- TaNbAu8Ag2 [P4/mmm], -0.75% uniaxial strain along [001]: DFT (PBEsol) (remark: doubtful) energy relative to the unstrained structure 0.091 meV/atom